DFT results

[r²SCAN+rVV10//rev-vdW-DF2] dissociation of adsorbed CH2CCHC(CH2)O into adsorbed CH2C(O)CHCCH and H on Mo(110) (remark: not checked against measurements): reaction energy relative to isolated adsorbed species, without coadsorbate interactions = -0.87 eV
[rev-vdW-DF2] bond scission in adsorbed NCCN to give 2 CN* on Ru(10-15) (remark: not checked against measurements): reaction energy relative to isolated adsorbed species, without coadsorbate interactions = -1.91 eV